{"formula": "bare TiN(100)", "case": "surface Ti atom (bonded to 5 N, and to Cl of the adsorbate; 0.1 Å above the adsorbate-free surface's top heavy atom) beside the adsorbed product of the step BCl3 → BCl2* + Cl*, coverage 0.86 per nm²", "xc": "RPBE ΔSCF on r2SCAN+rVV10 geometries", "remark": "its lab check passed, but had no case like this; the product may have lower forms", "ΔEB(Ti 2p3/2) relative to the substrate line [eV]": 0.45}
{"formula": "TiO2(110) (rutile, clean surface)", "case": "surface Ti atom (bonded to 5 O, and to N of the adsorbate; 1.0 Å below the adsorbate-free surface's top heavy atom) beside the adsorbed product of the step NH3 → NH2* + H* (NH3 dissociates at a bond to H), coverage 0.87 per nm²", "xc": "r2SCAN ΔSCF on r2SCAN+rVV10 geometries", "remark": "the product may have lower forms; less sure, as electrons probably drifted into a level that the hole pulls down; less sure for a transition metal in a compound", "ΔEB(Ti 2p3/2) relative to the substrate line [eV]": 0.08, "Ti 2p3/2 final-state shift vs. the substrate line [eV]": 0.16}